Calculated properties

crystal	space group	functional	remark	E_form [eV per atom]
ordered K2S0.5Te0.5	R-3m	PBEsol	-	-1.0
MoTlOCl4	C2	rVV10	-	-1.4
Hf2VS2Se3Te	Cm	LDA	doubtful: it includes the strain energy of another functional's geometry	-1.1
Hf2TiS3Se3	P3m1	SCAN	doubtful: it includes the strain energy of another functional's geometry	-1.5
In7NP3As3	R3m	HSE06	doubtful: it includes the strain energy of another functional's geometry	-0.2
ordered PtCdS0.5Se1.5	R3m	SevenNet-l3i5 (machine-learned potential)	-	-0.2
Co3Si2	R-3m	LDA	doubtful: it includes the strain energy of another functional's geometry	-0.5
La2SbTe	R-3m	r2SCAN	-	-1.7
ordered Sr0.5Ca0.5O	P4/mmm	r2SCAN	-	-3.1
AuCd-type NbPt	-	LDA	-	-0.7
Pt7Cu	Fm-3m	HSE06	doubtful: it includes the strain energy of another functional's geometry	-0.1
Ca2GeTe3	P-3m1	r2SCAN	-	-1.2